Calculated properties

gas-phase silylation reaction MoO₂Cl₂ + SiHCl₃ → MoO₂(SiCl₃)Cl + HCl by ωB97M-V//ωB97X-D3(BJ) (remark: not checked against measurements) → activation enthalpy at 298 K (from separated reactants, singlet path) 179.7 kJ/mol
gas-phase reaction Si(CH3)3(NHSi(CH3)3) + SiH(OSiH3)3 → SiH(CH3)3 + Si(CH3)3(NHSi(OSiH3)3), second reactant: a molecular model of a hydride; surface modeled: silica by PBE0-D3(BJ)//ωB97X-D3(BJ) (remark: not checked against measurements) → activation enthalpy at 298 K (from separated reactants, singlet path) 112.5 kJ/mol
gas-phase reaction Al(iPr-amd)Cl2 → Al(CH3)Cl2 + CH3CH(CH3)NCNCH(CH3)CH3, iPr-amd: N,N'-diisopropylacetamidinate by r²SCAN+rVV10//PBE0-D3(BJ) (remark: the same calculation in ωB97M-V missed its lab check on main-group barriers; the saddle lies below the separated products; a bond opens before this saddle, over an unknown barrier) → activation enthalpy at 298 K (one step) 233.7 kJ/mol
the gas-phase addition WOF4 + H2 → WH(OH)F4 by PBE0-D3(BJ)//ωB97X-D3(BJ) (remark: not checked against measurements) → activation enthalpy at 298 K (from separated reactants, singlet path) 182.1 kJ/mol
gas-phase reaction B(OiPr)3 + NH3 → B(NH2)(OiPr)2 + iPrOH by PBE0-D3(BJ) (remark: not checked against measurements; the barrier from the reactants' complex may be much higher) → activation enthalpy at 298 K (one step, from separated reactants) 97.3 kJ/mol, activation entropy at 298 K and 1 bar (one step, from separated reactants) -157 J/(mol K)
vapor-phase exchange reaction of WOCl₄ with SiH₃N(CH₃)₂ yielding WO(N(CH₃)₂)Cl₃ + SiH₃Cl by PBE0-D3(BJ)//ωB97X-D3(BJ) (remark: not checked against measurements) → activation enthalpy at 298 K (from separated reactants, singlet path) 14.5 kJ/mol
the gas-phase reaction SnCl3(NiPr2) → SnHCl3 + iPrN=CMe2 by PBE0-D3(BJ) (remark: not checked against measurements) → activation enthalpy at 298 K (one step) 198.3 kJ/mol, activation entropy at 298 K and 1 bar (one step) -12 J/(mol K)
gas-phase reaction Ge(OEt)2 → Ge(OH)(OEt) + C2H4 by ωB97M(2)//PBE0-D3(BJ) (remark: not checked against measurements) → activation enthalpy at 298 K (one step) 264.4 kJ/mol
the gas-phase reaction Al(NEt2)3 → AlH(NEt2)2 + EtN=CHMe by ωB97M-V//PBE0-D3(BJ) (remark: not checked against measurements) → activation enthalpy at 298 K (one step) 153.8 kJ/mol, Gibbs energy of activation at 298 K and 1 bar (one step) 156 kJ/mol, Gibbs energy of activation at 500 K and 1 bar (one step) 157 kJ/mol, Gibbs energy of activation at 700 K and 1 bar (one step) 158 kJ/mol
gas-phase reaction ZnMe(iBu) → ZnHMe + Me2C=CH2 by ωB97M(2)//PBE0-D3(BJ) (remark: not checked against measurements) → activation enthalpy at 298 K (one step) 178.1 kJ/mol
gas-phase reaction Al(iPr)Cl2 → AlHCl2 + propene by ωB97M(2)//PBE0-D3(BJ) (remark: the same calculation in ωB97M-V missed its lab check) → activation enthalpy at 298 K (one step) 154.3 kJ/mol
the gas-phase reaction HfCp2(OiPr)2 → HfCp2H(OiPr) + Me2CO by r²SCAN-D4//PBE0-D3(BJ) (remark: not checked against measurements) → activation enthalpy at 298 K (one step) 202.6 kJ/mol